DFT results

compound & symmetry & case & functional & theoretical largest spacing between adjacent energy levels near the Fermi level [eV] & theoretical ε(lowest unoccupied) − ε(highest occupied) [eV] \\
\hline
BaHfO2S & P4mm & neutral oxygen vacancy, 30-atom cell & HSE06@PBE & 3.022 & 1.063 \\
ordered Mg0.75Zn0.25O & R-3m & - & r²SCAN & 3.846 & 3.846 \\